a Si dangling bond (backed by one Ge, one O and one Si) with P in place of the Si near the interface of HfO2/SiO2 on Si0.75Ge0.25(001) strained to Si, 0.6 Å into the Si0.75Ge0.25 from interface 1, the upper (001) face of Si0.75Ge0.25 against SiO2 / HSE06 (remark: one site in one model; shallow levels aren't counted) / lowest-energy charge state over the entire Si0.75Ge0.25 bandgap: 0.00 e
V_O near the interface of SiO2 on Si0.75Ge0.25(001), Si0.75Ge0.25 lattice-matched in plane to Si, z = 4.5 Å into a-SiO2 (z = 0 at interface 2), bonding neighbors: 2 Si / TASK (remark: one site in one model; shallow levels aren't counted) / lowest-energy charge state over the entire Si0.75Ge0.25 bandgap: 0.00 e